{"compound": "orthorhombic BaCaTi2O6", "space_group": "Pmm2, #25", "system": "-1.2% biaxial strain in the (100) plane", "method": "MACE-MPA-0 (machine-learned potential)", "energy relative to the unstrained cell [meV/atom]": 2.136, "mean in-plane stress, positive in tension [GPa]": -2.361}
{"compound": "rock-salt scandium monoselenide", "space_group": "Fm-3m, #225", "system": "-3% biaxial strain in the (111) plane", "method": "SevenNet-0 (machine-learned potential)", "energy relative to the unstrained cell [meV/atom]": 8.129, "mean in-plane stress, positive in tension [GPa]": -2.226}
{"compound": "trigonal Zr6Ge2N", "space_group": "P-31m, #162", "system": "+1% biaxial strain in the (11-20) plane", "method": "PET-MAD-S 1.6 (machine-learned potential)", "energy relative to the unstrained cell [meV/atom]": 2.063, "mean in-plane stress, positive in tension [GPa]": 1.613}
{"compound": "monoclinic Lu3ScGe4", "space_group": "Cm, #8", "system": "+2% biaxial strain in the (010) plane, other dimensions held", "method": "MACE-MPA-0 (machine-learned potential)", "energy relative to the unstrained cell [meV/atom]": 10.08, "mean in-plane stress, positive in tension [GPa]": 3.662}
{"compound": "tetragonal La2Ni2In", "space_group": "P4/mbm, #127", "system": "+2.4% biaxial strain in the (100) plane", "method": "MACE-MPA-0 (machine-learned potential)", "energy relative to the unstrained cell [meV/atom]": 4.306, "mean in-plane stress, positive in tension [GPa]": 1.548}
{"compound": "monoclinic RuInO4", "space_group": "P2_1/c, #14", "system": "-1.5% biaxial strain in the (001) plane", "method": "PET-OMat-S (machine-learned potential)", "energy relative to the unstrained cell [meV/atom]": 4.227, "mean in-plane stress, positive in tension [GPa]": -3.852}
{"compound": "tetragonal YbCo2Ga2", "space_group": "I4/mmm, #139", "system": "-2% biaxial strain in the (001) plane", "method": "MACE-MPA-0 (machine-learned potential)", "energy relative to the unstrained cell [meV/atom]": 4.602, "mean in-plane stress, positive in tension [GPa]": -2.215}
{"compound": "tetragonal TiMn2Fe5", "space_group": "I4/mmm, #139", "system": "+1.5% biaxial strain in the (001) plane", "method": "SevenNet-l3i5 (machine-learned potential)", "energy relative to the unstrained cell [meV/atom]": 2.682, "mean in-plane stress, positive in tension [GPa]": 2.183}
{"compound": "tetragonal Zr3Ru2Pt", "space_group": "P4/mmm, #123", "system": "+3% biaxial strain in the (001) plane", "method": "r²SCAN-L", "remark": "doubtful", "energy relative to the unstrained cell [meV/atom]": 17.89}
{"compound": "monoclinic SnGe5Se12", "space_group": "C2, #5", "system": "-1% uniaxial strain along [100]", "method": "DFT (PBEsol)", "energy relative to the unstrained cell [meV/atom]": 0.243, "uniaxial stress, positive in tension [GPa]": -0.240}
{"compound": "hexagonal chromium(II) sulfide", "space_group": "P6_3/mmc, #194", "system": "+1.2% biaxial strain in the (0001) plane", "method": "MACE-MPA-0 (machine-learned potential)", "energy relative to the unstrained cell [meV/atom]": 2.082, "mean in-plane stress, positive in tension [GPa]": 1.840}
{"compound": "tetragonal Ta2Co", "space_group": "I4/mcm, #140", "system": "+0.8% uniaxial strain along [001]", "method": "DFT (PBEsol)", "energy relative to the unstrained cell [meV/atom]": 0.925, "uniaxial stress, positive in tension [GPa]": 2.477}